{"compound": "glassy InGaZnO4", "system": "O atom (bonded to 1 In, 1 Ga and 2 Zn; 2.77 Å from the defect) at an O vacancy holding one H (charge +1; as H on metal; the missing O was bonded to 1 In, 1 Ga and 2 Zn; nearest metals Ga at 1.9 Å, In at 2.3 Å, Zn at 2.6 Å, Zn at 3.1 Å and In at 3.6 Å)", "method": "LAK on r2SCAN geometries", "remark": "such values missed their lab check; a learned potential made the glass; includes a lasting rearrangement of the glass", "quadrupole coupling C_Q of ¹⁷O [MHz]": -2.55}